{"compound": "α-AlF3(01-12) with one added AlF3 unit", "system": "reaction Al(OH)* + F* + H2O(g) → Al(OH)2* + HF(g) at the added Al atom (originally bonded to 5 F), 1.92 nm² cell", "method": "RPBE//r2SCAN+rVV10", "remark": "not checked against measurements", "reaction energy of the ligand's uptake [eV]": 0.19}
{"compound": "fluorinated (-111) facet of m-HfO2 carrying 18.3 F per square nanometre", "system": "reaction Hf* + DME(g) → Hf(DME)* (DME = 1,2-dimethoxyethane) at a top Hf atom (originally bonded to 6 F; already out on the surface, 6.3 Å from its lattice site), reconstructed surface, 1.31 nm² cell", "method": "ωB97M-V//r2SCAN+rVV10", "remark": "not checked against measurements; includes a rearrangement of the surface; the surface has many rebuilt forms, and lower ones may exist; the surface is metastable, as it has a lower form", "reaction energy of the ligand's uptake [eV]": -2.65}
{"compound": "(10-14) surface of MgCl2", "system": "reaction Mg* + dmpe(g) → Mg(dmpe)* (dmpe = 1,2-bis(dimethylphosphino)ethane) at a top Mg atom (originally bonded to 5 Cl), 1.56 nm² supercell", "method": "ωB97M-V//r2SCAN+rVV10", "remark": "not checked against measurements", "reaction energy of the ligand's uptake [eV]": -1.90}
{"compound": "(01-12) surface of InF3", "system": "reaction In(CH3CN)* + CH3CN(g) → In(CH3CN)2* at a top In atom (originally bonded to 6 F), 1.17 nm² supercell", "method": "r2SCAN+rVV10", "remark": "not checked against measurements; a state may be metastable", "reaction energy of the ligand's uptake [eV]": -0.07}
{"compound": "GaF3(01-12) + 1 GaF3 unit", "system": "reaction Ga(OCH3)2* + F* + Si(CH3)3(OCH3)(g) → Ga(OCH3)3* + SiF(CH3)3(g) at the added Ga atom (originally bonded to 6 F), 2.01 nm² supercell", "method": "rev-vdW-DF2//r2SCAN+rVV10", "remark": "not checked against measurements", "reaction energy of the ligand's uptake [eV]": -0.66}
{"compound": "β-ZrF4(100)", "system": "reaction Zr(CF3COO)* + F* + CF3COOH(g) → Zr(CF3COO)2* + HF(g) at a top Zr atom (originally bonded to 6 F), 1.54 nm² cell", "method": "r2SCAN+rVV10", "remark": "not checked against measurements", "reaction energy of the ligand's uptake [eV]": -0.03}
{"compound": "Y2O3 (bixbyite), (111) surface, no adsorbates", "system": "reaction Y(acnac)* + Hacnac(g) → Y(acnac)2* + H* (on O) (acnac = 4-iminopent-2-en-2-olate) at a top Y atom (originally bonded to 5 O), 1.94 nm² supercell", "method": "HSE06-D3(BJ)//r2SCAN+rVV10", "remark": "not checked against measurements; a state may be metastable", "reaction energy of the ligand's uptake [eV]": -2.29}
{"compound": "In2O3 (bixbyite), (111) surface, no adsorbates", "system": "reaction In(SCH3)* + CH3SH(g) → In(SCH3)2* + H* (on O) at a top In atom (originally bonded to 5 O), 1.78 nm² supercell", "method": "ωB97M-V//r2SCAN+rVV10", "remark": "not checked against measurements; a state may be metastable", "reaction energy of the ligand's uptake [eV]": -1.10}
{"compound": "(110) surface of MgF2", "system": "reaction Mg(Me2amd)* + F* + H(Me2amd)(g) → Mg(Me2amd)2* + HF(g) (Me2amd = N,N'-dimethylacetamidinate) at a top Mg atom (originally bonded to 5 F), 1.58 nm² supercell", "method": "HSE06-D3(BJ)//r2SCAN+rVV10", "remark": "not checked against measurements; a state may be metastable; crowded by its periodic images", "reaction energy of the ligand's uptake [eV]": 1.81}
{"compound": "YF3(010) + 1 YF3 unit", "system": "reaction YCl2* + F* + HCl(g) → YCl3* + HF(g) at the added Y atom (originally bonded to 6 F), 1.66 nm² supercell", "method": "RPBE//r2SCAN+rVV10", "remark": "not checked against measurements; a state may be metastable", "reaction energy of the ligand's uptake [eV]": 0.50}
{"compound": "(0001) face of beta-Si3N4 bearing 6.0 fluorine atoms and 6.0 NH per square nanometer", "system": "reaction Si* + F* + iPrOH(g) → Si(OiPr)* + HF(g) at a top Si atom (originally bonded to 3 N and 1 F), 1.50 nm² supercell", "method": "RPBE//r2SCAN+rVV10", "remark": "not checked against measurements", "reaction energy of the ligand's uptake [eV]": 0.68}
{"compound": "(111) surface of CdF2", "system": "reaction Cd(Me2amd)* + F* + H(Me2amd)(g) → Cd(Me2amd)2* + HF(g) (Me2amd = N,N'-dimethylacetamidinate) at a top Cd atom (originally bonded to 7 F), 1.50 nm² supercell", "method": "rev-vdW-DF2//r2SCAN+rVV10", "remark": "not checked against measurements; a state may be metastable", "reaction energy of the ligand's uptake [eV]": 0.16}
{"compound": "Cl-covered monoclinic HfO2(-111), 9.2 Cl atoms/nm²", "system": "reaction Hf(NH2)* + Cl* + NH3(g) → Hf(NH2)2* + HCl(g) at a top Hf atom (originally bonded to 4 O and 3 Cl), 1.31 nm² supercell", "method": "ωB97M-V//r2SCAN+rVV10", "remark": "not checked against measurements; a state may be metastable; includes the strain of a crowded layer; may include a rearrangement of the surface", "reaction energy of the ligand's uptake [eV]": 0.12}
{"compound": "β-ZrF4(100) slab with one ZrF4 unit added", "system": "reaction Zr(dmae)2* + F* + Hdmae(g) → Zr(dmae)3* + HF(g) (dmae = 2-dimethylaminoethoxide) at the added Zr atom (originally bonded to 6 F), 1.54 nm² supercell", "method": "RPBE//r2SCAN+rVV10", "remark": "not checked against measurements", "reaction energy of the ligand's uptake [eV]": 1.60}
{"compound": "CoCl2(10-14) + 1 CoCl2 unit", "system": "reaction Co* + CH3CN(g) → Co(CH3CN)* at the added Co atom (originally bonded to 4 Cl), 1.49 nm² supercell", "method": "rev-vdW-DF2//r2SCAN+rVV10", "remark": "not checked against measurements", "reaction energy of the ligand's uptake [eV]": -1.47}